Compound & Case & Method & Remark & log10 of the rate constant from the adsorbed state in s⁻¹ at 250 °C \\
\hline
bare Pt(111) & reaction Ru(tmm)(CO)3 → C7H5O3Ru* + H* (by C-H scission; Ru(tmm)(CO)3 = tricarbonyl(trimethylenemethane)ruthenium) at a full inhibitor layer of butanethiol (bound by BuSH → C4H9S* + ½ H2; 5.4 per nm²), 1.67 nm² cell, gas at 10 Pa & transition-state theory on optB88-vdW//r²SCAN+rVV10 & not checked against measurements; a surface atom is drawn up, over an unknown barrier; from a constrained structure, not a true saddle; with estimated vibrations & -29.1 \\